First-principles data

Formula	Symmetry	Functional	Theoretical band gap [eV]
monoclinic YCuSTe	#14	DD-r2SCANH	1.2